Calculated properties

Q: What does r2SCAN+rVV10 give for MoSi2N4 on PtS2?
A: The binding energy per unit area is 17.6 meV/Å², the van der Waals gap is 3.32 Å and the interfacial dipole step ΔV is -0.136 eV.

Q: What does r2SCAN+rVV10 give for I4/mmm BaO2(001) deposited on Fd-3m Si(110), coincidence cell 4?
A: The interfacial work of separation is 1.90 J/m^2, the minimum atom–atom distance between film and substrate is 1.58 Å and the interface dipole barrier is -0.515 eV.